Si substituting for Mo at the (103)[010] symmetric tilt grain boundary in C11b MoSi2, one antisite atom per 0.99 nm²; RPBE (remark: not checked against measurements); E_seg,min (from a substitutional site in bulk MoSi₂, negative if bound): -1.25 eV